Simulation summary

DFT (PBEsol) predicts that YScAlN₃ (Imm2, orthorhombic) (remark: doubtful) has an electron effective mass m* of 0.28 m_e. MACE-MPA-0+D3(BJ) (machine-learned potential) predicts that Cd₄Zn₄STe₇ (Cm, monoclinic) (+1% (100) biaxial strain) has an elastic strain energy of 1.032 meV atom⁻¹ and a ⟨σ∥⟩ (tension positive) of 0.533 GPa.